| formula | space group | functional | result |
|---|---|---|---|
| Cs2RbLaF6 | #14 | DFT-r2SCAN | average Bader charge of Cs 0.92 e; average Bader charge of Rb 0.90 e; average Bader charge of La 2.31 e; average Bader charge of F -0.84 e |
| monoclinic Na2Co2TeO6 | - | r2SCAN+U | average Bader charge of Na 0.88 e; average Bader charge of Co 1.37 e; average Bader charge of Te 3.34 e; average Bader charge of O -1.31 e |
| V3Ru5 | Cmmm | DFT-r2SCAN | average Bader charge of V 1.16 e; average Bader charge of Ru -0.69 e |
| RhZn | C2/m | DFT-r2SCAN | average Bader charge of Rh -0.43 e; average Bader charge of Zn 0.43 e |
| BiCr2SbO8 | #65 | r2SCAN+U | average Bader charge of Bi 2.64 e; average Bader charge of Cr 1.95 e; average Bader charge of Sb 3.09 e; average Bader charge of O -1.20 e |
| C6H18O8P2Zn | #15 | r2SCAN+rVV10 | average Bader charge of Zn 1.42 e; average Bader charge of H 0.23 e; average Bader charge of C -0.21 e; average Bader charge of P 3.65 e; average Bader charge of O -1.45 e |
| Rb2PbCuF6 | I4/m | r2SCAN+U | average Bader charge of Rb 0.90 e; average Bader charge of Pb 1.58 e; average Bader charge of Cu 1.43 e; average Bader charge of F -0.80 e |
| C14H23NO2 | P-1 | r2SCAN+rVV10 | average Bader charge of C 0.13 e; average Bader charge of H 0.08 e; average Bader charge of O -1.29 e; average Bader charge of N -1.20 e |